Li5HF4 (R-3m), +4.5% biaxial strain in the (0001) plane
functional: mBJ
average electron effective mass: 0.92 mₑ

C$_{12}$H$_{24}$N$_{2}$S$_{2}$ (P$\bar{1}$, #2)
functional: r2SCAN+D3(BJ)
average electron effective mass: 3.52 mₑ

ScSiIO$_{6}$ (P312, #149)
functional: WC
average electron effective mass: 0.87 mₑ

Rb2Li4UO6 (P-3m1)
functional: PBEsol+U+D3(BJ)
average electron effective mass: 3.01 mₑ

Sr$_{5}$PbSe$_{6}$ (P$\bar{3}$1m, #162)
functional: GAM
remark: doubtful
average electron effective mass: 0.88 mₑ

beta-Si$_{3}$N$_{4}$ (P6$_{3}$/m, #176), -0.8% uniaxial deformation along [0001]
functional: DFT-LDA
average electron effective mass: 0.49 mₑ
measured: Si3N4 (amorphous): electron mass = 0.5 m_e (film, approximate value)

GeO$_{2}$ (P6$_{3}$/mmc, #194)
functional: DFT (PBEsol)
average electron effective mass: 0.30 mₑ

RbLiGeF$_{6}$ (P312, #149)
functional: HSE06 hybrid DFT
average electron effective mass: 0.63 mₑ

C$_{8}$H$_{8}$OS$_{2}$ (P$\bar{1}$, #2), (001) plane strained biaxially by +1.5%, remaining dimensions unchanged
functional: HISS
average electron effective mass: 4.12 mₑ

C$_{2}$F$_{3}$N (Cmc2$_{1}$, #36), P = 3 GPa
functional: r2SCAN+D4
average electron effective mass: 1.99 mₑ

CsAgF$_{6}$ (R$\bar{3}$, #148)
functional: r2SCAN+rVV10+SOC
remark: doubtful
average electron effective mass: 3.75 mₑ

defect chalcopyrite CdAl$_{2}$Se$_{4}$
functional: r2SCAN meta-GGA
average electron effective mass: 0.21 mₑ